DFT results

Q: What does rev-vdW-DF2 give for the reaction AlCpCl* → Al(Cp)* + Cl* on Al/Cu-terminated θ-CuAl2(101) (remark: this method puts whole depositions too far uphill)?
A: The Δ_rE for separately adsorbed species is -0.04 eV.

Task: estimate the RPBE//rev-vdW-DF2 result for the decomposition of adsorbed Al(N(CH3)2)Cl2 to adsorbed AlCl2 and N(CH3)2 on aluminum-terminated Ni2Al3(10-11) (remark: this method puts whole depositions too far uphill).
Answer: Δ_rE for separately adsorbed species 0.13 eV

Q: What does r2SCAN+rVV10//rev-vdW-DF2 give for the reaction dmap* → CH3N(CH3)CH2C(CH3)O* + H* on Al/Cu-terminated η2-CuAl(001) (axes b < c < a) (dmap: 1-dimethylamino-2-propoxide) (remark: not checked against measurements)?
A: The Δ_rE for separately adsorbed species is 0.34 eV.

Task: estimate the rev-vdW-DF2 result for the decomposition of chemisorbed or physisorbed RuF5 to surface-bound RuF4 and F on Al/Ru-terminated RuAl(110) (remark: this method puts whole depositions too far uphill).
Answer: Δ_rE for separately adsorbed species -1.02 eV